{"compound": "orthorhombic Ni2IrSi", "space_group": "Fmmm", "method": "r2SCAN meta-GGA", "remark": "metallic, and in good metals electrons carry most of the heat", "bulk modulus divided by modulus of rigidity": 2.49, "longitudinal wave velocity [km/s]": 5.71, "shear sound velocity [km/s]": 2.92, "Debye-averaged speed of sound [km/s]": 3.27, "Debye characteristic temperature [K]": 430, "theoretical minimum κL [W/mK]": 1.3}